{"formula": "BiRhTiO6", "sg": "P312, no. 149", "xc": "DFT (r2SCAN)", "lattice vibrational free energy at 50 K [meV atom⁻¹]": 63, "lattice vibrational free energy at 100 K [meV atom⁻¹]": 62, "lattice vibrational free energy at 200 K [meV atom⁻¹]": 52, "lattice vibrational free energy at 298 K [meV atom⁻¹]": 36, "lattice vibrational free energy at 600 K [meV atom⁻¹]": -52, "lattice vibrational free energy at 1000 K [meV atom⁻¹]": -225}
{"formula": "CaFe2Si4O12", "sg": "C2", "xc": "r2SCAN+U", "lattice vibrational free energy at 50 K [meV atom⁻¹]": 90, "lattice vibrational free energy at 100 K [meV atom⁻¹]": 90, "lattice vibrational free energy at 200 K [meV atom⁻¹]": 84, "lattice vibrational free energy at 298 K [meV atom⁻¹]": 72, "lattice vibrational free energy at 600 K [meV atom⁻¹]": 4, "lattice vibrational free energy at 1000 K [meV atom⁻¹]": -138}
{"formula": "FeU2S5", "sg": "C2/c, no. 15", "xc": "DFT (r2SCAN)", "lattice vibrational free energy at 50 K [meV atom⁻¹]": 34, "lattice vibrational free energy at 100 K [meV atom⁻¹]": 30, "lattice vibrational free energy at 200 K [meV atom⁻¹]": 12, "lattice vibrational free energy at 298 K [meV atom⁻¹]": -17, "lattice vibrational free energy at 600 K [meV atom⁻¹]": -147, "lattice vibrational free energy at 1000 K [meV atom⁻¹]": -378}
{"formula": "LiSmGe", "sg": "P-62m, no. 189", "xc": "DFT (r2SCAN)", "lattice vibrational free energy at 50 K [meV atom⁻¹]": 35, "lattice vibrational free energy at 100 K [meV atom⁻¹]": 31, "lattice vibrational free energy at 200 K [meV atom⁻¹]": 13, "lattice vibrational free energy at 298 K [meV atom⁻¹]": -16, "lattice vibrational free energy at 600 K [meV atom⁻¹]": -146, "lattice vibrational free energy at 1000 K [meV atom⁻¹]": -377}
{"formula": "SnGeSe2", "sg": "Pmn21", "xc": "r2SCAN+rVV10", "lattice vibrational free energy at 50 K [meV atom⁻¹]": 21, "lattice vibrational free energy at 100 K [meV atom⁻¹]": 14, "lattice vibrational free energy at 200 K [meV atom⁻¹]": -13, "lattice vibrational free energy at 298 K [meV atom⁻¹]": -52, "lattice vibrational free energy at 600 K [meV atom⁻¹]": -215, "lattice vibrational free energy at 1000 K [meV atom⁻¹]": -492}
{"formula": "LaMnO4", "sg": "I41/amd, no. 141", "xc": "r2SCAN+U", "lattice vibrational free energy at 50 K [meV atom⁻¹]": 65, "lattice vibrational free energy at 100 K [meV atom⁻¹]": 63, "lattice vibrational free energy at 200 K [meV atom⁻¹]": 52, "lattice vibrational free energy at 298 K [meV atom⁻¹]": 34, "lattice vibrational free energy at 600 K [meV atom⁻¹]": -60, "lattice vibrational free energy at 1000 K [meV atom⁻¹]": -240}
{"formula": "Ba3MgRh2O9", "sg": "P63/mmc, no. 194", "xc": "DFT (r2SCAN)", "lattice vibrational free energy at 50 K [meV atom⁻¹]": 56, "lattice vibrational free energy at 100 K [meV atom⁻¹]": 54, "lattice vibrational free energy at 200 K [meV atom⁻¹]": 42, "lattice vibrational free energy at 298 K [meV atom⁻¹]": 22, "lattice vibrational free energy at 600 K [meV atom⁻¹]": -77, "lattice vibrational free energy at 1000 K [meV atom⁻¹]": -265}
{"formula": "KNiP3O9", "sg": "R3", "xc": "r2SCAN+U", "lattice vibrational free energy at 50 K [meV atom⁻¹]": 94, "lattice vibrational free energy at 100 K [meV atom⁻¹]": 92, "lattice vibrational free energy at 200 K [meV atom⁻¹]": 84, "lattice vibrational free energy at 298 K [meV atom⁻¹]": 70, "lattice vibrational free energy at 600 K [meV atom⁻¹]": -5, "lattice vibrational free energy at 1000 K [meV atom⁻¹]": -155}
{"formula": "HgZnTe2", "sg": "Pmn21, no. 31", "xc": "r2SCAN+rVV10", "lattice vibrational free energy at 50 K [meV atom⁻¹]": 17, "lattice vibrational free energy at 100 K [meV atom⁻¹]": 8, "lattice vibrational free energy at 200 K [meV atom⁻¹]": -24, "lattice vibrational free energy at 298 K [meV atom⁻¹]": -68, "lattice vibrational free energy at 600 K [meV atom⁻¹]": -248, "lattice vibrational free energy at 1000 K [meV atom⁻¹]": -546}
{"formula": "Ba3PdAl10O20", "sg": "C2/m, no. 12", "xc": "DFT (r2SCAN)", "lattice vibrational free energy at 50 K [meV atom⁻¹]": 82, "lattice vibrational free energy at 100 K [meV atom⁻¹]": 80, "lattice vibrational free energy at 200 K [meV atom⁻¹]": 73, "lattice vibrational free energy at 298 K [meV atom⁻¹]": 60, "lattice vibrational free energy at 600 K [meV atom⁻¹]": -15, "lattice vibrational free energy at 1000 K [meV atom⁻¹]": -166}
{"formula": "AgCrZrS4", "sg": "Imma", "xc": "DFT (r2SCAN)", "lattice vibrational free energy at 50 K [meV atom⁻¹]": 38, "lattice vibrational free energy at 100 K [meV atom⁻¹]": 35, "lattice vibrational free energy at 200 K [meV atom⁻¹]": 18, "lattice vibrational free energy at 298 K [meV atom⁻¹]": -9, "lattice vibrational free energy at 600 K [meV atom⁻¹]": -132, "lattice vibrational free energy at 1000 K [meV atom⁻¹]": -354}
{"formula": "TlSbH2Cl8", "sg": "P-1", "xc": "r2SCAN+rVV10", "lattice vibrational free energy at 50 K [meV atom⁻¹]": 55, "lattice vibrational free energy at 100 K [meV atom⁻¹]": 49, "lattice vibrational free energy at 200 K [meV atom⁻¹]": 24, "lattice vibrational free energy at 298 K [meV atom⁻¹]": -10, "lattice vibrational free energy at 600 K [meV atom⁻¹]": -155, "lattice vibrational free energy at 1000 K [meV atom⁻¹]": -403}
{"formula": "RbLi6(BO3)2F", "sg": "Pnma, no. 62", "xc": "DFT (r2SCAN)", "lattice vibrational free energy at 50 K [meV atom⁻¹]": 88, "lattice vibrational free energy at 100 K [meV atom⁻¹]": 87, "lattice vibrational free energy at 200 K [meV atom⁻¹]": 79, "lattice vibrational free energy at 298 K [meV atom⁻¹]": 65, "lattice vibrational free energy at 600 K [meV atom⁻¹]": -10, "lattice vibrational free energy at 1000 K [meV atom⁻¹]": -161}
{"formula": "HgCdSe2", "sg": "P-4m2, no. 115", "xc": "r2SCAN+rVV10", "lattice vibrational free energy at 50 K [meV atom⁻¹]": 18, "lattice vibrational free energy at 100 K [meV atom⁻¹]": 9, "lattice vibrational free energy at 200 K [meV atom⁻¹]": -23, "lattice vibrational free energy at 298 K [meV atom⁻¹]": -66, "lattice vibrational free energy at 600 K [meV atom⁻¹]": -244, "lattice vibrational free energy at 1000 K [meV atom⁻¹]": -539}
{"formula": "YF3", "sg": "Cmcm, no. 63", "xc": "DFT (r2SCAN)", "lattice vibrational free energy at 50 K [meV atom⁻¹]": 52, "lattice vibrational free energy at 100 K [meV atom⁻¹]": 50, "lattice vibrational free energy at 200 K [meV atom⁻¹]": 40, "lattice vibrational free energy at 298 K [meV atom⁻¹]": 22, "lattice vibrational free energy at 600 K [meV atom⁻¹]": -74, "lattice vibrational free energy at 1000 K [meV atom⁻¹]": -259}
{"formula": "D019 WCo3", "sg": "P63/mmc", "xc": "DFT (r2SCAN)", "lattice vibrational free energy at 50 K [meV atom⁻¹]": 39, "lattice vibrational free energy at 100 K [meV atom⁻¹]": 37, "lattice vibrational free energy at 200 K [meV atom⁻¹]": 23, "lattice vibrational free energy at 298 K [meV atom⁻¹]": 0.0, "lattice vibrational free energy at 600 K [meV atom⁻¹]": -115, "lattice vibrational free energy at 1000 K [meV atom⁻¹]": -325}
{"formula": "Li2TaO3", "sg": "C2/m, no. 12", "xc": "DFT (r2SCAN)", "lattice vibrational free energy at 50 K [meV atom⁻¹]": 66, "lattice vibrational free energy at 100 K [meV atom⁻¹]": 65, "lattice vibrational free energy at 200 K [meV atom⁻¹]": 57, "lattice vibrational free energy at 298 K [meV atom⁻¹]": 42, "lattice vibrational free energy at 600 K [meV atom⁻¹]": -41, "lattice vibrational free energy at 1000 K [meV atom⁻¹]": -206}
{"formula": "spinel Na2WO4", "xc": "DFT (r2SCAN)", "lattice vibrational free energy at 50 K [meV atom⁻¹]": 64, "lattice vibrational free energy at 100 K [meV atom⁻¹]": 62, "lattice vibrational free energy at 200 K [meV atom⁻¹]": 50, "lattice vibrational free energy at 298 K [meV atom⁻¹]": 31, "lattice vibrational free energy at 600 K [meV atom⁻¹]": -66, "lattice vibrational free energy at 1000 K [meV atom⁻¹]": -249}
{"formula": "Mn7Pd9", "sg": "I4/mmm, no. 139", "xc": "DFT (r2SCAN)", "lattice vibrational free energy at 50 K [meV atom⁻¹]": 29, "lattice vibrational free energy at 100 K [meV atom⁻¹]": 25, "lattice vibrational free energy at 200 K [meV atom⁻¹]": 6, "lattice vibrational free energy at 298 K [meV atom⁻¹]": -24, "lattice vibrational free energy at 600 K [meV atom⁻¹]": -160, "lattice vibrational free energy at 1000 K [meV atom⁻¹]": -400}
{"formula": "SmAuSn", "sg": "P63mc, no. 186", "xc": "DFT (r2SCAN)", "lattice vibrational free energy at 50 K [meV atom⁻¹]": 18, "lattice vibrational free energy at 100 K [meV atom⁻¹]": 10, "lattice vibrational free energy at 200 K [meV atom⁻¹]": -19, "lattice vibrational free energy at 298 K [meV atom⁻¹]": -60, "lattice vibrational free energy at 600 K [meV atom⁻¹]": -231, "lattice vibrational free energy at 1000 K [meV atom⁻¹]": -517}
{"formula": "CuCo(PO4)2", "sg": "P21/m, no. 11", "xc": "r2SCAN+U", "lattice vibrational free energy at 50 K [meV atom⁻¹]": 90, "lattice vibrational free energy at 100 K [meV atom⁻¹]": 89, "lattice vibrational free energy at 200 K [meV atom⁻¹]": 82, "lattice vibrational free energy at 298 K [meV atom⁻¹]": 69, "lattice vibrational free energy at 600 K [meV atom⁻¹]": -3, "lattice vibrational free energy at 1000 K [meV atom⁻¹]": -150}
{"formula": "Sc2GeSe", "sg": "R-3m, no. 166", "xc": "DFT (r2SCAN)", "lattice vibrational free energy at 50 K [meV atom⁻¹]": 33, "lattice vibrational free energy at 100 K [meV atom⁻¹]": 30, "lattice vibrational free energy at 200 K [meV atom⁻¹]": 14, "lattice vibrational free energy at 298 K [meV atom⁻¹]": -14, "lattice vibrational free energy at 600 K [meV atom⁻¹]": -140, "lattice vibrational free energy at 1000 K [meV atom⁻¹]": -366}
{"formula": "LiSi2N3", "sg": "Cmc21", "xc": "DFT (r2SCAN)", "lattice vibrational free energy at 50 K [meV atom⁻¹]": 107, "lattice vibrational free energy at 100 K [meV atom⁻¹]": 106, "lattice vibrational free energy at 200 K [meV atom⁻¹]": 103, "lattice vibrational free energy at 298 K [meV atom⁻¹]": 96, "lattice vibrational free energy at 600 K [meV atom⁻¹]": 45, "lattice vibrational free energy at 1000 K [meV atom⁻¹]": -72}
{"formula": "ThRh2Si2", "sg": "I4/mmm, no. 139", "xc": "DFT (r2SCAN)", "lattice vibrational free energy at 50 K [meV atom⁻¹]": 39, "lattice vibrational free energy at 100 K [meV atom⁻¹]": 36, "lattice vibrational free energy at 200 K [meV atom⁻¹]": 20, "lattice vibrational free energy at 298 K [meV atom⁻¹]": -5, "lattice vibrational free energy at 600 K [meV atom⁻¹]": -125, "lattice vibrational free energy at 1000 K [meV atom⁻¹]": -342}